Simulation summary

RuCo3Si8 (R-3m), at 5 GPa
functional: PBE
electronic density of states near the Fermi level (within about 0.4 eV): 0.347 states/eV per atom

alpha-Ti, +1% biaxial strain in the (0001) plane
functional: MEAM (force field)
softest optical mode frequency at q = 0 (negative if unstable): 173.2 cm^-1

BaSnF6 (R-3), +1.5% biaxial strain in the (0001) plane
functional: PBE
remark: doubtful: the cell may not be fully relaxed
computed lowest direct bandgap: 4.983 eV

BaFe₂P₂O₈ (P-1, triclinic)
functional: r2SCAN
mean atomic volume: 12.3 Å^3/atom

rutile WO₂
functional: WC
electronic density of states near the Fermi level (within about 0.2 eV): 0.287 states/eV per atom

CaZn₂ (P6/mmm, hexagonal)
functional: r2SCAN
mean atomic volume: 21.6 Å^3/atom

GeSiC₂ (P3m1, trigonal)
functional: optB86b-vdW
electronic density of states near the Fermi level (within about 0.4 eV): 0.178 states/eV per atom

MnMoN2 (P-6m2), at 3 GPa
functional: rVV10
net magnetization: 0.00 μ_B/atom